Simulation summary

Q: What does HSE06 on r2SCAN geometries give for an O atom (bonded to 3 In at 2.02 to 2.20 Å) in In-Ga-Zn oxide (amorphous, 4:1:1 metal atomic ratio) (defect-free, quenched sample 1) (remark: such values missed their lab check; a learned potential made the glass)?
A: The quadrupole coupling C_Q of ¹⁷O is 5.77 MHz.

Q: What does r2SCAN ΔSCF give for a substitutional nitrogen atom complexed with a substitutional gallium atom in diamond cubic Si (charge 0, atom: Si with 1 N at 1.87 Å and 3 Si at 2.38 to 2.43 Å, 1.9 Å from the defect) (remark: such values missed their lab check; one k-point can split like atoms by about 0.3 eV; the frozen core may make Si's shifts 10 to 20% too large)?
A: The core-level Si 2p binding-energy shift (relative to the perfect crystal) is 1.06 eV, the initial-state part of the Si 2p shift (relative to the perfect crystal) is 1.00 eV and the final-state (screening) part of the Si 2p shift (relative to the perfect crystal) is 0.06 eV.

Q: What does rev-vdW-DF2 give for CH2CHCHC adsorbed on Al-terminated θ-CuAl2(001)?
A: The shortest bond from adsorbate C to surface Al is 1.97 Å, the longest C-C bond length within the adsorbate is 1.46 Å and the longest C-H bond length within the adsorbate is 1.11 Å.

Task: estimate the HSE06-D3(BJ)//r2SCAN+rVV10 with a CCSD(T) cluster correction result for the etch step (*O)3Si(SH) + HCl(g) → (*O)3SiCl + H2S(g) (HCl replacing SH) on α-cristobalite SiO2 cut along the (101) plane and hydroxylated to 4.9 Q³ Si–OH groups per nm² (1.63 nm² cell) (remark: not checked against measurements).
Answer: adsorption energy before reaction (negative if bound) -0.28 eV, reaction energy (from the separated reactants to the separated products) -0.27 eV, reaction energy (from the separated reactants to the adsorbed products, before desorption) -0.73 eV and desorption energy of the gaseous product 0.46 eV

Q: What does RPBE//r2SCAN+rVV10 give for the removal of one surface atom as SnCl4(g) on hydroxylated rutile SnO2(110), with 4.7 terminal OH and 4.7 bridging OH per nm², after replacing 4.7 OH per nm² by Cl (1.29 nm² cell) (remark: not checked against measurements; an upper bound; sensitive to the slab's thickness)?
A: The removal energy (at the easiest site found, with any ligands taken from the surface) is 2.80 eV.

Q: What does r2SCAN+rVV10 give for an isolated slab of 8 cation layers cleaved from bulk α-Al2O3 (corundum, R-3c) along the (01-12) plane (indexed on a 4.8 × 4.8 × 13.0 Å cell, 2×2 cell, bare, doped with 1 Y for Al per 97 Å² cell, dopants in the outermost cation layer) (remark: this method missed its lab check)?
A: The segregation energy from the film's middle (negative if favorable) is -2.520 eV per Y.

Q: What does HSE06 on r2SCAN+rVV10 geometries give for Zn in place of Li at the 180° domain wall on (11-20) in R3c LiNbO3 (the Y wall, charge +1, defect at (0.25, 0.25, 0.25) of the non-polar parent's rhombohedral cell, one defect per 82 Å² of wall) (remark: not checked against measurements; uncorrected for its images' field, which can attract the wall)?
A: The binding energy to the wall (positive if they attract) is 0.009 eV and the size of its energy difference between the two domains is 0.001 eV.

Task: estimate the CCSD(T)//ωB97X-D3(BJ) result for the gas-phase electron–CrO2I2 collision process yielding the CrOI2⁺ fragment ion, a neutral O atom and 2 free electrons (remark: not checked against measurements; some of this molecule's thresholds have a large triples correction; a ground state's spin is unsure).
Answer: thermochemical threshold energy at 0 K 14.32 eV

Task: estimate the RPBE result for adsorption structure of SiH3 on unterminated cubic TaN(100), distorted (coverage 0.65 per nm², intact) (remark: the thin slab distorts; the surface is metastable, as it has a lower form; at best metastable, as a reacted form is lower in r2SCAN+rVV10).
Answer: shortest bond from adsorbate Si to surface Ta 2.63 Å

Q: What does HSE06 ΔSCF on r2SCAN+rVV10 geometries give for a C atom (in C2H5O3Zn; bonded to 2 H, C and Zn) of the adsorbed product of the step O-ZnEt* + O3 → O-Zn(CH2CH2-OOOH)* (earlier: ZnEt2 binds at O-H and loses Et as C2H6) on hydroxylated wz-ZnO(0001) (5.6 μ-OH nm⁻²) (coverage 0.92 per nm²) (remark: not checked against measurements; the slab has an unscreened polarization field; the product may have lower forms)?
A: The core-level C 1s binding-energy shift (relative to C bonded to 2 H, C and Zn in gaseous ZnEt2) is -2.09 eV.

Task: estimate the PBEsol on rescaled r2SCAN geometries result for the N–vacancy complex in Ti (space group #194) (vacancies in equilibrium, under 1 bar each of NH3 and H2, if no compound forms) (remark: not checked against measurements; a site further from the vacancy may bind it more; beyond the dilute limit, so only a formal value).
Answer: log10 of the solubility in N atoms per host atom (100 °C) 14.5, log10 of the solubility in N atoms per host atom (400 °C) 8.9 and log10 of the solubility in N atoms per host atom (800 °C) 6.5

Q: What does r2SCAN give for a carbon monovacancy complexed with oxygen substituting for carbon in rock salt TiC (space group #225) (in the lowest form on its migration path) (remark: a rival form or path lies close; not checked against measurements)?
A: The relaxation volume is -0.2 Å³.